Calculated properties

TaAl3 [I4/mmm], D022 structure, under a constant hydrostatic pressure of 4 GPa, in shear on (001) along [010], other stresses relaxed, stress and strain counted from the hydrostatic state / r2SCAN / bond distance r_Ta–Al (bond with the largest elongation, shear strain 17.5%): 3.189 Å / bond distance r_Ta–Al (bond with the largest elongation, shear strain 21%): 3.278 Å